compound & space group & case & theory & remark & result \\
\hline
Sc$_2$GaBiO$_6$ & Cm, monoclinic & - & LDA & - & CBM effective mass 1.09 m0 \\
GePb$_9$ & R3m, rhombohedral & - & MACE-MPA-0 (machine-learned potential) & - & incompressibility 29 GPa \\
MgTiN$_2$ & P3m1, trigonal & at a pressure of 12 GPa & PBEsol & doubtful & CBM effective mass 0.75 m0 \\
Pb$_4$Zr$_2$Sb$_2$O$_{13}$ & Imm2, orthorhombic & at a pressure of 6 GPa & r2SCAN & - & lattice parameter a 7.458 Å; lattice parameter b 7.468 Å; length of lattice vector c 10.56 Å; ρ 8.258 g/cc; mean NN distance 2.060 Å; d$_{min}$(Zr–first shell) 2.044 Å \\
CoZn & P$\bar{6}$m2, hexagonal & +2.25% isotropic strain within the (0001) plane & CHGNet 0.3.0 (machine-learned potential) & - & lowest q = 0 optical phonon frequency ν$_{opt}$ (minus sign if imaginary) 126.4 1/cm \\
ordered W$_{0.5}$Mo$_{0.5}$SSe & - & two-dimensional crystal, both in-plane lattice constants changed by +2.25% & revTPSS & - & VBM depth below vacuum 5.53 eV \\
Ge$_2$Si & I4/mmm, tetragonal & - & GFN1-xTB (tight binding) & - & density of states within about 0.2 eV of the Fermi energy 0.442 states/eV per atom; average Fermi velocity 9.321 10⁵ m/s; E − E(P3m1) 500.3 meV/atom \\
FeB$_2$ (iron diboride) & Pnma, orthorhombic & +1% isotropic strain within the (010) plane & PET-OMat-S+D3(BJ) (machine-learned potential) & - & strain energy 2.974 meV/atom; half-trace of the in-plane stress tensor (compression negative) 6.612 GPa \\
Pb2HfTiSe6 & Pmm2 & - & B3LYP & - & calculated E$_g$ 1.51 eV \\
HfCl$_4$ (hafnium tetrachloride) & P2/c, monoclinic & - & r2SCAN & - & calculated minimum direct band gap 4.203 eV \\
Sr$_2$PbSnO$_6$ & C2/m, monoclinic & +3% isotropic strain within the (001) plane & PBE & - & lattice parameter a 10.50 Å; lattice parameter b 6.070 Å; length of lattice vector c 5.910 Å; ρ 6.568 g/cc; mean NN distance 2.201 Å; d$_{min}$(Sn–first shell) 2.099 Å \\
Si5Ge3 & P-43m & -2.4% biaxial strain in the (111) plane & PBE & - & calculated E$_g$ 0.29 eV \\